Q: What does hybrid DFT (HSE06) give for Cu₂InAlSSe₃ (space group P1)?
A: The formation energy is -0.73 eV/atom.

Task: estimate the DFT (r2SCAN) result for Ta₅VN₆ (space group P-6).
Answer: formation energy -1.31 eV/atom

Task: estimate the AM05 result for L11 PtPd (space group R-3m).
Answer: formation energy -0.04 eV/atom

Task: estimate the hybrid DFT (HSE06) result for HfCoNiSi₂ (space group I-4m2).
Answer: formation energy -0.78 eV/atom

Q: What does DFT (LDA) give for Al2HfZn3 (space group P4/mmm)?
A: The formation energy is -0.12 eV/atom.

Q: What does DFT (r2SCAN) give for ZrTi₂N (space group Cmmm)?
A: The formation energy is -1.12 eV/atom.

Task: estimate the optB88-vdW result for MgZn₇S₇Se (space group P3m1) (remark: doubtful: it includes the strain energy of another functional's geometry).
Answer: formation energy -1.01 eV/atom

Task: estimate the PET-OMAD-S (machine-learned potential) result for PbCd2SeTe2 (space group Cm).
Answer: formation energy -0.33 eV/atom

Task: estimate the DFT (r2SCAN) result for ZrTi₄NbN₆ (space group P3m1).
Answer: formation energy -1.79 eV/atom

Q: What does hybrid DFT (HSE06) give for Zn₄SSe₂Te (space group P-4m2)?
A: The formation energy is -0.81 eV/atom.

Task: estimate the PET-OMat-S (machine-learned potential) result for Au₂In₂PdSb (space group R3m).
Answer: formation energy -0.16 eV/atom

Q: What does DFT (r2SCAN) give for CaPb₄S₅ (space group Immm)?
A: The formation energy is -1.04 eV/atom.

Task: estimate the DFT (PBEsol) result for Be₂Sn₂PAs₃ (space group C2).
Answer: formation energy -0.18 eV/atom

Q: What does DFT (LDA) give for Ba₂NiN₂ (space group Fmmm) (remark: doubtful: it includes the strain energy of another functional's geometry)?
A: The formation energy is -0.64 eV/atom.

Task: estimate the MS-PBEl result for LaNi₂In (space group R-3m).
Answer: formation energy -0.36 eV/atom

Task: estimate the DFT (r2SCAN) result for LiB (space group P63/mmc).
Answer: formation energy -0.22 eV/atom